Simulation summary

In3Al2Sb2As3 (Imm2), +2% biaxial strain in the (010) plane / PET-OMat-S (machine-learned potential) / strain energy: 6.643 meV atom⁻¹ / mean in-plane stress (negative in compression): 1.797 GPa
Nb$_2$CSe$_2$ (R-3m), +2% (0001) biaxial strain / r2SCAN+D3(BJ) (remark: doubtful: the average over energy may be far from the value at the Fermi level itself, and can even change the other way) / density of states within about 0.2 eV of the Fermi energy: 0.245 states/eV per atom
PbCaBa (P4/nmm) / DFT-PBEsol / G$_{Hill}$: 15.33 GPa / E$_{VRH}$: 38.63 GPa / elastic stiffness constant C$_{11}$: 50.00 GPa / elastic stiffness constant C$_{12}$: 8.90 GPa / elastic stiffness constant C$_{13}$: 19.25 GPa / elastic stiffness constant C$_{33}$: 46.80 GPa
monoclinic benzene (C$_6$H$_6$), at 2 GPa / rVV10 / theoretical band gap: 3.83 eV
HfGeO$_4$ (I-4m2) / DFT (LDA) (remark: doubtful: it includes the strain energy of another functional's geometry) / E$_f$: -2.90 eV per atom
Cu$_2$NiIr$_3$ (P4mm) / TPSS / density of states within about 0.2 eV of the Fermi energy: 0.960 states/eV per atom
CdZn2O3 (P3m1), +2.25% biaxial strain in the (10-10) plane / revPBE0 / theoretical minimum direct band gap: 1.800 eV
PtFeBaO$_6$ (P-31c), antiferromagnetic order between adjacent (0001) planes / DFT-PBEsol / largest single-site spin moment (m$_{max}$): 1.892 μ_B
TaMnRhPt (Pmmm), spins parallel / PBEsol+SOC / largest single-site spin moment (m$_{max}$): 2.327 μ_B / maximum magnitude of the site-projected orbital moment: 0.034 μ_B
Zr$_6$GeSb$_2$ (P-62m), ordered, space group P-62m, 42% unlike pairs / DFT-r2SCAN / density of states within about 0.4 eV of the Fermi energy: 0.542 states/eV per atom
ordered Sr$_{0.5}$Ca$_{0.5}$O (R-3m), +1% (0001) biaxial strain / r2SCANh / theoretical band gap: 4.70 eV
Si$_2$CN$_4$ (Aea2), under uniaxial strain of +0.5% in the [010] direction / SevenNet-l3i5 (machine-learned potential) / strain energy: 0.378 meV atom⁻¹ / stress along the uniaxial loading direction (positive for tension): 1.809 GPa
Mg4HgO5 (C2/m) / DFT-r2SCAN / effective mass of electrons: 0.34 m_0
Zr$_4$MgN$_5$ (Immm) / DFT-PBEsol / E$_f$: -1.77 eV per atom
CS$_{14}$ (R-3m), +1.5% (0001) biaxial strain / PET-OMAD-S+D3(BJ) (machine-learned potential) / strain energy: 0.794 meV atom⁻¹ / mean in-plane stress (negative in compression): 0.361 GPa
n-decane (C$_{10}$H$_{22}$) / BEEF-vdW (remark: doubtful) / directional harmonic mean hole mass ⟨1/m$_h$*⟩⁻¹: 2.166 m_0
FeIr$_4$ (R-3m) / DFT-r2SCAN (remark: doubtful: two programs disagree under PBEsol) / magnetic moment per atom: 0.63 μB/atom
In$_6$YLu (P4/mmm) / LDA (VWN) / theoretical band gap: 0.00 eV
VTi$_2$Te$_4$ (P-1) / DFT-PBEsol / a: 3.700 angstrom / b lattice parameter: 6.802 angstrom / cell length c: 7.323 angstrom / volumetric mass density: 6.884 g/cm^3 / mean distance to the closest neighbouring atom: 2.700 angstrom / shortest center-to-vertex distance in the Ti coordination polyhedron: 2.694 angstrom
In$_2$CaSb (P4/mmm), at 4.5 GPa / DFT-r2SCAN / density of states within about 0.2 eV of the Fermi energy: 0.407 states/eV per atom
GaTaZrC (P-3m1), ordered, space group P-3m1, 17% unlike pairs / DFT-r2SCAN (remark: doubtful) / energy relative to the P-3m1 ordering with 0% unlike pairs: -18.48 meV atom⁻¹
FeNaAs$_2$O$_6$ (R3) / DFT-HSE06 (remark: not the ground state) / largest single-site spin moment (m$_{max}$): 4.180 μ_B
Ga$_4$GeO$_4$ (Cmc2$_1$) / DFT-HSE06 / E$_f$: -1.43 eV per atom
Sb$_4$Ta$_2$O$_{11}$ (P-1), +1.5% (001) biaxial strain / DFT-r2SCAN (remark: doubtful) / effective mass of electrons: 0.99 m_0
Bi$_2$MgO$_6$ (P-31m) / DFT-r2SCAN / E$_f$: -1.31 eV per atom
CaGa2Sb (P4/mmm) / DFT (LDA) / density of states within about 0.2 eV of the Fermi energy: 0.414 states/eV per atom
RbF$_5$ (I4$_1$/amd) / DFT (LDA) (remark: doubtful: it includes the strain energy of another functional's geometry) / E$_f$: -1.09 eV per atom
TaB$_2$ (R-3m) / DFT-r2SCAN / density of states within about 0.2 eV of the Fermi energy: 0.102 states/eV per atom
CuAg$_6$ (R-3) / MACE-MPA-0 (machine-learned potential) / G$_{Hill}$: 24.56 GPa / E$_{VRH}$: 67.32 GPa / elastic stiffness constant C$_{11}$: 131.5 GPa / elastic stiffness constant C$_{12}$: 69.77 GPa / elastic stiffness constant C$_{13}$: 59.23 GPa / elastic stiffness constant C$_{33}$: 141.7 GPa
AlNi$_4$Y$_2$Si$_3$ (P-4m2), +1.6% (001) biaxial strain / DFT-r2SCAN / strain along the (001) plane normal: -1.632 %
Rh, uniaxial [111] strain of +2.4%, laterally clamped / WC / density of states within about 0.2 eV of the Fermi energy: 1.389 states/eV per atom / average band velocity magnitude at E$_F$: 5.791 10⁵ m/s
C5FeO5 (C2/c), at 1.5 GPa / r2SCAN+D3(BJ) / effective mass of electrons: 3.56 m_0